Ag₂HgSiSe₄ (I4̄2m, tetragonal) | vdW-DF-cx | theoretical E_g 0.0 eV
K₂FeO₂F₄ (C2/m, monoclinic) | HSE06 (remark: doubtful: two programs disagree under PBEsol) | mean nearest-neighbor separation 1.982 Å | a-axis length 9.559 Å | b 5.868 Å | lattice parameter c 4.653 Å | Fe-site bond length averaged over the 2 nearest neighbours 1.592 Å
ordered Sr₀.₅Ca₀.₅RuO₃ (C2/m, monoclinic) | r2SCAN | cell volume per atom 12 Å3/atom
YAg₅Al₂ (I4/mmm, tetragonal) | r2SCAN | DOS within ~0.2 eV of E_F 0.311 states/eV per atom